r2SCAN meta-GGA predicts that ScTi (P-6m2) (1 + 1 superlattice) has a near-Fermi-level density of states (DOS, window half-width ≈ 0.4 eV) of 1.306 states/eV per atom, an unscreened plasma energy averaged over polarisation directions of 3.442 eV, an intraband plasma energy for polarisation parallel to the basal plane of 3.313 eV, a Drude plasma frequency for light polarized along c of 3.686 eV, a direction-averaged resistivity scaling figure of merit (ρ_0λ) of 11.05 10⁻¹⁶ Ω m² and a resistivity–mean free path product in the basal plane of 12.65 10⁻¹⁶ Ω m². DFT (PBEsol) gives orthorhombic ordered Ba2Sb0.25P0.75 (Amm2) (remark: doubtful) a near-Fermi-level density of states (DOS, window half-width ≈ 0.4 eV) of 0.617 states/eV per atom.